| compound | symmetry | system | theory | result | experimental value |
|---|---|---|---|---|---|
| blue gold (In₂Au) | - | (100)-oriented surface | r²SCAN+rVV10 | surface energy 1.0 J/m² | - |
| hexagonal BeRbAs (11-22) | P6₃/mmc | - | r²SCAN+rVV10 | surface energy 0.6 J/m² | - |
| scheelite-type calcium selenate | - | - | r²SCAN+rVV10 | formation energy -1.9 eV per atom | CaSeO4 (phase not stated): formation enthalpy = -265.25 kcal/mol (298 K) |
| rhombohedral BaZnC₂O₆ | R-3 | - | r²SCAN | calculated least direct gap 4.57 eV | - |